formula  symmetry  case  functional  remark  result
Au2AgIn2Sn  R3m, No. 160  -3.6% equibiaxial strain in (0001), other strain components zero  DFT (PBEsol)  doubtful  strain energy 36.83 meV per atom
α-Y2Si2O7  -  +1% strain along the [001] axis, no transverse cell relaxation  PET-OMAD-S (machine-learned potential)  -  strain energy 0.696 meV per atom; uniaxial stress (+ tensile, − compressive) 1.837 GPa
HfTi2N3  C2/m, No. 12  under biaxial strain of +1% in the (010) plane  PET-OMat-S (machine-learned potential)  -  strain energy 3.347 meV per atom; mean biaxial stress (tension positive) 5.026 GPa
ordered Ga0.875Al0.125Te0.375Se0.625  P3m1, No. 156  under biaxial strain of +0.75% in the (0001) plane  rev-vdW-DF2  -  strain energy 0.787 meV per atom; mean biaxial stress (tension positive) 0.695 GPa
NaCaIrH6  P4/nmm, No. 129  +1.6% equibiaxial strain in (001), other strain components zero  DFT (PBEsol)  -  strain energy 1.570 meV per atom; mean biaxial stress (tension positive) 1.551 GPa
CoPt2Ni5  I4/mmm  -0.75% uniaxial strain along [001]  EAM (force field)  -  strain energy 0.133 meV per atom; uniaxial stress (+ tensile, − compressive) -0.477 GPa
α-quartz SiO2  -  [0001], [11-20] shear strain component = +1.5%  non-SCC DFTB (tight binding)  -  strain energy 0.407 meV per atom; shear stress 0.706 GPa
La2Sn2O7  Fd-3m, No. 227  [001], [110] shear strain component = +0.75%  DFT (PBEsol)  -  strain energy 0.211 meV per atom; shear stress 0.648 GPa
Zr6FeGaSn  P-6, No. 174  under biaxial strain of -2% in the (0001) plane  PET-OMAD-S (machine-learned potential)  -  strain energy 5.220 meV per atom; mean biaxial stress (tension positive) -1.816 GPa
ordered Hf0.25Ti0.75O2  Cm, No. 8  under biaxial strain of +2% in the (100) plane  PET-OMat-S+D3(BJ) (machine-learned potential)  -  strain energy 7.864 meV per atom; mean biaxial stress (tension positive) 5.081 GPa
monoclinic BaBiO3  C2/m  +1.8% shear strain between [010] and [100]  r2SCAN meta-GGA  -  strain energy 0.587 meV per atom; shear stress 0.667 GPa
Mg2ZnSe2Te  I-4m2, No. 119  [100], [001] shear strain component = +1.12%  DFT (PBEsol)  -  strain energy 0.197 meV per atom; shear stress 0.212 GPa